First-principles data

When complex of one oxygen vacancy and 2 fluorine atoms near the a-SiO2/a-InGaZnO4 interface (at a depth of 2.2 Å in amorphous InGaZnO4 from interface 1) is calculated with DFT-HSE06 (remark: one site in one model; shallow levels aren't counted), the stable charge state across the a-InGaZnO4 band gap is 0.00 e. We ran HISS on oxygen vacancy (V_O) close to the interface between amorphous Al2O3 and amorphous InGaZnO4 (distance to interface 2 = 1.4 Å, in a-Al2O3, Al coordination number 3) (remark: one site in one model; shallow levels aren't counted; a nearby site is lower; a lower state of another sort isn't counted; a lower structure may be missing) and found that its stable charge state across the a-InGaZnO4 band gap is 2 e.